## MgTiIrPt [I-4m2], (100) surface, 4.1 Å film
hybrid DFT (HSE06) results
remark: doubtful: it includes the strain energy of another functional's geometry
surface energy: 1.88 J/m2

## Au$_3$Ag$_2$ [I4/mmm, No. 139], (110)-oriented surface, d$_{slab}$ = 8.1 Å
r²SCAN+SOC results
remark: doubtful: it includes the strain energy of another functional's geometry
surface energy: 1.08 J/m2

## Rb$_2$ZrCl$_4$Br$_2$ [C2/m, No. 12], (010)-oriented surface, d$_{slab}$ = 3.6 Å
DFT (LDA) results
remark: doubtful: it includes the strain energy of another functional's geometry
surface energy: 0.15 J/m2

## Ti$_2$RhSi$_2$ [P4/mbm, No. 127], (100)-oriented surface, d$_{slab}$ = 12.2 Å
vdW-DF3-opt1 results
remark: doubtful: it includes the strain energy of another functional's geometry
surface energy: 2.47 J/m2

## Rh$_2$Ga$_2$Ge [P-3m1, No. 164], (10-10)-oriented surface, d$_{slab}$ = 14.3 Å
AM05 results
remark: doubtful: it includes the strain energy of another functional's geometry
surface energy: 1.65 J/m2

## Au5Cu [P-62m], (10-10) surface, 12.7 Å film
HSEsol results
remark: doubtful: it includes the strain energy of another functional's geometry
surface energy: 1.25 J/m2

## LaZnPO [P4/nmm, No. 129], (100)-oriented surface, d$_{slab}$ = 12.0 Å
DFT (PBEsol) results
surface energy: 0.98 J/m2

## ScHfSn [P4/nmm, No. 129], (100)-oriented surface, d$_{slab}$ = 12.5 Å
r²SCAN+SOC results
remark: doubtful: it includes the strain energy of another functional's geometry
surface energy: 1.66 J/m2